{"compound": "the reaction SiHCH2CHCH2* → CH2CHCH2* + SiH* on Co/Si-terminated CoSi2(110)", "method": "RPBE//rev-vdW-DF2", "remark": "not checked against measurements; the surface itself rearranges", "energy change of the surface reaction, each species adsorbed on its own [eV]": -0.09}
{"compound": "F-decorated V_O near the interface between amorphous SiO2 and the (-201) face of β-Ga2O3", "system": "site 1.0 Å deep in the β-Ga2O3 layer from interface 1", "method": "hybrid DFT (HSE06)", "remark": "one site in one model; this method missed its lab check", "a_iso (69Ga, atom with the most spin, q = 0) [MHz]": 5914.2}
{"compound": "wurtzite GaN", "system": "lithium-manganese pair (Li_{Ga}–Mn_{Ga}), charge -2, spin 2, about Cs symmetry, nucleus: Ga with 4 N at 1.89 to 1.97 Å, 3.13 Å from the atom with the most spin, mean of 2 alike", "method": "hybrid DFT (HSE06)", "⁶⁹Ga quadrupole coupling constant [MHz]": -21.5, "quadrupole asymmetry parameter": 0.22, "Voronoi spin population of the atom [electrons]": 0.007, "PAW-sphere s spin population of the atom [electrons]": 0.002, "atomic p spin population ρ_p (PAW sphere) [electrons]": 0.003, "d contribution to the site's PAW-sphere spin magnetisation [electrons]": 0.001}
{"compound": "cubic O3Y2", "space_group": "Ia-3", "system": "yttrium monovacancy, Y sublattice position coordinated by 6 O atoms, mean separation 2.28 Å, total spin magnetization 3 μB (charge state +2), 2 μB (charge state +1)", "method": "hybrid DFT (HSE06)", "remark": "the spin is unsure; the carrier changes its orbital on the way; the host also self-traps holes; such barriers missed their lab check, and real ones can be far lower", "Marcus hole-capture barrier, q = +1 [eV]": 0.05}
{"compound": "atomic N on the Ni/Si-terminated NiSi(010) surface", "system": "axes b < a < c, 1.7 N atoms/nm², most stable site", "method": "RPBE on rescaled rev-vdW-DF2 geometries", "remark": "the same calculation in rev-vdW-DF2 missed its lab check on pure metals", "adsorption energy for NH3(g) + * → N* + 3/2 H2(g) (negative if exothermic) [eV]": 0.21}
{"compound": "hydroxyl-terminated wurtzite ZnO(0001) with bridging OH at a surface density of 5.6 nm⁻²", "system": "C atom (in C2H7InNO; bonded to 3 H and N; one of 2 alike) of the adsorbed product of the step O-In(NMe2)2* + H2O → O-In(NMe2)(OH)* + HNMe2 (earlier: In(NMe2)3 monomer binds at O-H and loses NMe2 as HNMe2), adsorption density 0.92 nm⁻²", "method": "PBEsol ΔSCF on r2SCAN+rVV10 geometries", "remark": "its lab check passed, but had no case like this; the slab has an unscreened polarization field; the slab's own field lowers the top's lines by roughly 0.2 eV against the substrate's; the product may have lower forms", "E_B(C 1s) (adsorbate-free surface E_vac = 0, calibrated to one experimental line) [eV]": 288.77}
{"compound": "HfO4Zr", "space_group": "Pc", "system": "tantalum-vacancy pair (Ta_{Hf}–V_{O}), ordered phase of the alloy, minimum-energy defect configuration at each q", "method": "DD-r2SCAN", "remark": "not checked against measurements", "relaxation volume for q = +1, E_F at the VBM [Å^3]": -5.2, "trace of the relaxation volume tensor for q = +1, E_F at the CBM [Å^3]": -3.0, "formation energy shift per percent of tensile biaxial (001) strain, q = +1, at E_F = E_V [meV/%]": 58, "strain coefficient of the formation energy for uniaxial stress along [100], tension positive, charge state q = +1, E_F = VBM [meV/%]": -6}
{"compound": "SiHI2 adsorbed on Ru/Si-terminated CsCl-type RuSi(110) precovered with 2.1 tmm per nm²", "system": "0.97 nm² cell, tmm: trimethylenemethane", "method": "rev-vdW-DF2", "net Bader charge of the adsorbate [e]": -0.07, "work function shift upon adsorption [eV]": 0.32, "wavenumber of the stiffest harmonic adsorbate mode [cm⁻¹]": 2117}
{"compound": "gaseous Ni(OMe)", "system": "name: methoxonickel", "method": "G0W0@ωB97X-D3(BJ)//ωB97X-D3(BJ)", "remark": "not checked against measurements", "E_B of occupied level 7 (numbered from the HOMO, degenerate levels grouped) [eV]": 9.3, "E_B of occupied level 8 (numbered from the HOMO, degenerate levels grouped) [eV]": 9.5, "E_B of occupied level 9 (numbered from the HOMO, degenerate levels grouped) [eV]": 9.9, "E_B of occupied level 10 (numbered from the HOMO, degenerate levels grouped) [eV]": 10.3, "E_B of occupied level 11 (numbered from the HOMO, degenerate levels grouped) [eV]": 10.9, "E_B of occupied level 12 (numbered from the HOMO, degenerate levels grouped) [eV]": 11.7}
{"compound": "hexagonal La2O3", "system": "iron incorporated on the lanthanum sublattice, charge 0, spin 5/2, about C3v symmetry, nucleus: La with 7 O at 2.37 to 2.77 Å, 3.93 Å from the atom with the most spin, mean of 6 alike", "method": "PBEsol on HSE06 geometries", "remark": "hardly checked against measurements for such a metal; the isotropic part lacks core polarization", "A_iso(¹³⁹La) [MHz]": 4.03, "anisotropic ¹³⁹La hyperfine coupling constant b (A∥ = a + 2b) [MHz]": 0.66}
{"compound": "non-crystalline TiO2", "system": "reaction Ti-O + H2S → Ti-SH + H-O of one molecule with one Ti-O bond, with the unreacted molecule adjacent to a single typical 1.96 Å bond, target Ti 6-fold coordinated by O, leaving O 3-fold by Ti at 99° and 102° to the bond", "method": "r2SCAN+rVV10", "remark": "a learned potential made the glass; other bonds change too", "attacked-Ti Bader charge [e]": 2.27, "net Bader charge on the departing O [e]": -1.12, "Bader charge on the S atom of the molecule [e]": 0.11, "q_Bader(transferred H) [e]": 0.04}
{"compound": "HfN", "space_group": "Fm-3m", "system": "chromium incorporated on the hafnium sublattice", "method": "RPBE on r2SCAN geometries", "remark": "not checked against measurements", "defect formation energy of dissolved Cr, chemical potentials fixed by bulk Cr and bulk Hf [eV]": 2.73}
{"compound": "zinc-blende GeSi", "system": "antimony-vacancy pair (Sb_{Si}–V_{Si}), atomically ordered alloy, net magnetization 0 μB/cell (q = +1), 1 μB/cell (q = 0)", "method": "DD-r2SCAN + one-dimensional multiphonon theory with HSE06 coupling", "remark": "the same atoms are lower as another defect; the spin is unsure; such values missed their lab check badly, and real capture can be far faster", "direct multiphonon hole capture cross-section at 300 K, charge state 0 [cm²]": 4.4e-15}
{"compound": "TiAl3", "space_group": "I4/mmm", "system": "dissolved Os, rich limits set by the pure elements or spontaneous vacancies, ignoring other compounds", "method": "optB86b-vdW on r2SCAN geometries", "remark": "the same calculation in r2SCAN missed its lab check; this route is in doubt", "Ti-rich equilibrium activation enthalpy of diffusion via V_Al, with its most stable site as the zero of energy [eV]": 2.76, "Q (V_Al mechanism, equilibrium, Al-rich, from the most stable site) [eV]": 4.85}
{"compound": "monoclinic HfO2", "space_group": "P21/c", "system": "Nb on Hf's site next to Zr on Hf's site, charge 0, spin 1/2, about C1 symmetry, nucleus: Zr with 7 O at 2.04 to 2.27 Å, part of the defect, 3.92 Å from the atom with the most spin", "method": "r2SCAN on HSE06 geometries", "remark": "hardly checked against measurements for such a metal; the isotropic part lacks core polarization; in a test radical the isotropic part was over 25% off the all-electron value", "Zr-91 spin-dipolar hyperfine constant A_dip (A∥ = A_iso + 2A_dip) [MHz]": -0.62}
{"compound": "bare Ni(111) substrate", "system": "ordered monolayer of the phosphonic acid C12H24F3O3P (R-PO(OH)2 → RPO3H* + ½ H2, R = 12,12,12-trifluorododecyl), coverage 4.81 molecules nm⁻², 1 per surface cell", "method": "rev-vdW-DF2", "remark": "not checked against measurements", "SAM formation energy per molecule vs the unfunctionalized surface and gas-phase precursor (negative if exothermic) [eV]": -2.32, "SAM formation energy per area vs the unfunctionalized surface and gas-phase precursor (favorable when negative) [eV/nm²]": -11.2, "substrate workfunction (WF) before SAM deposition [eV]": 5.36}
{"compound": "amorphous In-Ga-Zn-O (In:Ga:Zn = 5:1:3)", "system": "O atom (bonded to 2 In and 2 Zn; 3.81 Å from the defect) at an O vacancy (charge +2; the missing O was bonded to 2 In and 2 Zn; nearest metals Zn at 1.8 Å, Zn at 2.0 Å, In at 2.4 Å, In at 2.4 Å and Ga at 3.1 Å)", "method": "LAK on r2SCAN geometries", "remark": "such values missed their lab check; a learned potential made the glass; includes a lasting rearrangement of the glass; the sign means little, as η is near 1", "C_Q (e²qQ/h) of ¹⁷O [MHz]": 2.23}
{"compound": "gaseous BH(iPr)2", "system": "name: diisopropylborane", "method": "G0W0@ωB97X-D3(BJ)//ωB97X-D3(BJ)", "E_B of occupied level 1 (numbered from the HOMO, degenerate levels grouped) [eV]": 10.3, "E_B of occupied level 2 (numbered from the HOMO, degenerate levels grouped) [eV]": 10.8, "E_B of occupied level 3 (numbered from the HOMO, degenerate levels grouped) [eV]": 12.1, "E_B of occupied level 4 (numbered from the HOMO, degenerate levels grouped) [eV]": 12.5, "E_B of occupied level 5 (numbered from the HOMO, degenerate levels grouped) [eV]": 13.5, "E_B of occupied level 6 (numbered from the HOMO, degenerate levels grouped) [eV]": 13.7}
{"compound": "chlorine-doped cubic SrTiO3 (space group Pm-3m), 1.23% O-site substitution, 6.2×10²⁰ cm⁻³", "system": "host at its undoped r2SCAN lattice constants, with an ordered array of neutral impurities", "method": "DFT (r2SCAN)", "remark": "not checked against measurements; forms that distort the whole host were lower", "SOC correction to E_F − E_C in a rigid-band model of the pristine host at equal electron density [eV]": 0.009}
{"compound": "conversion of surface-bound SiH4 to surface-bound SiH3 and one H adatom on Ru(10-15) with acac preadsorbed at an areal density of 1.8 nm⁻²", "system": "1.69 nm² cell, acac: acetylacetonate", "method": "rev-vdW-DF2", "remark": "not checked against measurements; an adsorbed state may be short-lived; it may split as it lands", "energy change of the surface reaction, each species adsorbed on its own [eV]": -0.30}
{"compound": "the gas-phase dissociative ionization e⁻ + Mo(C2H4)(CO)3 → Mo(C2H4)(CO)2⁺ + CO + 2 e⁻", "method": "CCSD(T)//ωB97X-D3(BJ)", "remark": "not checked against measurements; a ground state's spin is unsure", "thermodynamic threshold energy at 0 K [eV]": 9.12}
{"compound": "aqueous etch step in which OH⁻ breaks the Si-O bond of the Ti-silicate cluster SiF3-OTi(OH)3", "system": "3 additional explicit water molecules, 1 M etchant, associative mechanism", "method": "LC-ωPBE-D3(BJ)/SMD//B3LYP-D4", "remark": "this method missed its lab check; in ωB97M-V/SMD it lies below a neighboring minimum, so is no barrier from that side; includes the metal's uptake of water; the metal may hold too few waters; forms with a further bridge, which can be much lower, were left out", "free energy of the H-transfer transition state TS3 relative to the isolated reactants at 25 °C [kJ mol⁻¹]": -40.5}
{"compound": "amorphous In-Zn mixed oxide with a molar In-to-Zn ratio of 2:1", "system": "In atom (with a share of the trapped electrons; neighbours O at 2.16, 2.17 and 2.19 Å; H at 1.91 Å; nearest metal In at 2.91 Å; 1.56 Å from the defect) at an O vacancy with one H 2.5 Å away (charge -1; as H on metal; the missing O was bonded to 4 In; the metals nearest to the vacant site are In at 1.6 Å, In at 1.9 Å, In at 2.4 Å, In at 2.6 Å and Zn at 3.6 Å)", "method": "LAK on r2SCAN geometries", "remark": "such values missed their lab check, which had only other elements; a learned potential made the glass; it may ionize in a larger cell; metals trap two of the electrons, and in HSE06 such forms are almost never as stable as charge +1", "¹¹⁵In quadrupole coupling C_Q (eQV_zz/h) [MHz]": 171, "η (EFG)": 0.42}
{"compound": "an O vacancy near the interface of amorphous ZrO2 on amorphous SiO2", "system": "5.6 Å into the amorphous SiO2 from interface 2, at a site bonded to 2 Si, Fermi level at the VBM of amorphous ZrO2, against O2 molecules", "method": "hybrid DFT (HSE06)", "remark": "one site in one model; includes a wider rearrangement of the stack; not checked against measurements", "formation energy (q = +1) [eV]": 2.69}
{"compound": "S in place of one Mo atom 1.7 Å below the Si-terminated hexagonal MoSi2(10-11) surface", "system": "S relaxes off the site", "method": "r2SCAN+rVV10 on rescaled rev-vdW-DF2 geometries", "remark": "the same calculation in rev-vdW-DF2 missed its lab check on pure metals; metastable, as the impurity lies lower away from the site", "incorporation energy of S in place of Mo (vs. gaseous H2S less H2 for S, crystalline Mo for the removed atom) [eV]": 1.46, "segregation energy ΔE_seg referenced to a like site 4.6 Å beneath the surface (negative values favour this site) [eV]": -2.89}
{"compound": "near-interface O vacancy in SiO2/Si(110)", "system": "5.0 Å into the amorphous SiO2 from interface 1, total charge 0, reaction: Si-Si + a free H atom → Si• + H-Si, or a bridge of H", "method": "HISS", "remark": "one path at one site in one model; not checked against measurements", "initial-state energy vs. neutral site plus a gas-phase H atom [eV]": 0.11, "saddle-point energy relative to the neutral site and a free H atom [eV]": 1.56, "E_final (ref. neutral site + isolated H atom) [eV]": -1.48}
{"compound": "AlN(10-10) with full NH2 coverage of the surface Al sites and full H coverage of the surface N sites (one per site)", "system": "reaction N-H* + N-Ta(NH2)4* → (N)2Ta(NH2)3* + NH3 (condensation; following N-H* + TaCl5 → N-TaCl4* + HCl and then N-TaCl4* + NH3 → N-TaCl3(NH2)* + HCl and then N-TaCl3(NH2)* + NH3 → N-TaCl2(NH2)2* + HCl and then N-TaCl2(NH2)2* + NH3 → N-TaCl(NH2)3* + HCl and then N-TaCl(NH2)3* + NH3 → N-Ta(NH2)4* + HCl; the grafted Ta is bonded to one N of the surface), slab model with a 0.93 nm² lateral cell", "method": "HSE06-D3(BJ)//r2SCAN+rVV10", "remark": "not checked against measurements; a surface group had already gained or lost an atom, unlike in the equation; the path ends above the lowest product, and the step's own rise may be far lower; the starting fragment isn't quite the equation's", "energetic span of the reaction path, desorption included (largest rise from any state to a later one) [eV]": 1.17}
{"compound": "amorphous In2O3 (a-In2O3)", "system": "In atom (with a share of the trapped electrons; neighbours O at 2.14, 2.17 and 2.18 Å; H at 2.08 Å; nearest metal In at 2.85 Å; 1.69 Å from the defect) at an O vacancy holding one H (charge -1; as H on metal; the missing O was bonded to 3 In; nearest metals In at 1.7 Å, In at 1.9 Å, In at 2.2 Å, In at 3.3 Å and In at 3.7 Å)", "method": "DFT (r2SCAN)", "remark": "not checked against measurements; a learned potential made the glass; the structure isn't a minimum in HSE06; it may ionize in a larger cell; metals trap two of the electrons, and in HSE06 such forms are almost never as stable as charge +1; without the cell's charged background, about 0.2 eV higher per unit of positive charge; with the core hole its sign may differ", "initial-state contribution to the In 1s binding energy shift from the average over In atoms in the defect-free film [eV]": 0.39, "In 1s BE shift (initial state only, same atom, defective minus pristine) [eV]": 0.54}
{"compound": "interstitial O in amorphous In-Ga oxide (In:Ga = 1:5)", "system": "mean over sites", "method": "DD-PBE0 + transition-state theory with r2SCAN prefactors", "remark": "a learned potential made the glass; not checked against measurements; a lower hop is often missed", "log10 k_hop for the excess oxide ion by its lowest-barrier hop, k in s⁻¹, q = -2, 100 °C": 1.0, "log10 k_hop for the excess oxide ion by its lowest-barrier hop, k in s⁻¹, q = -2, 250 °C": 4.5, "log10 k_hop for the excess oxide ion by its lowest-barrier hop, k in s⁻¹, q = -2, 400 °C": 6.4}
{"compound": "a-SiO2 terminated by OSi(CH3)3 (2.1 nm⁻²) and OH (2.1 nm⁻²)", "system": "O atom (in O2; bonded to O, and to Si of the surface) of reacted O2 (turned into CH3O2 (with CH3 from the slab, on Si)), adsorption density 0.69 nm⁻²", "method": "r2SCAN ΔSCF on r2SCAN+rVV10 geometries", "remark": "not checked against measurements; one small patch, and a learned potential made the glass; the surface is metastable, as it has a lower form; other products may be lower", "ΔE_B(O 1s) relative to O bound to 2 H in H2O(g) [eV]": -2.26, "initial-state part of BE(O 1s) − BE(1s of O bonded to 2 H in H2O gas) [eV]": 0.64, "electronic relaxation part of the oxygen 1s XPS shift, referenced to O attached to 2 H in H2O vapour [eV]": -2.90}
{"compound": "ZB InP", "system": "nitrogen-phosphorus pair (N_{P}–P_{In}), defect charge 0, point group C3v", "method": "HSE06 at r2SCAN's lattice", "remark": "further local modes may be missing", "mean bond length d_N–In from the defect N to its 3 nearest In atoms (64-atom host supercell, 1×1×1 k-mesh) [angstrom]": 2.103, "average P–P bond length over 3 bonds to the defect P in a 64-site supercell with one k-point [angstrom]": 2.275}
{"compound": "the aqueous conversion of [VO(C2H4NO2)(H2O)3]⁺ (distorted octahedral, doublet, ligand bound by 1 amine N and 1 carboxyl O) to [VO(C2H4NO2)(H2O)2]⁺ (square pyramidal, doublet, ligand bound by 1 amine N and 1 carboxyl O)", "system": "balanced by liquid water; ligand, in any protonation state: glycinate", "method": "r2SCAN-D4/SMD//B3LYP-D4 with no outer waters", "remark": "not checked against measurements", "standard Gibbs energy change at 25 °C [kJ mol⁻¹]": 10.6}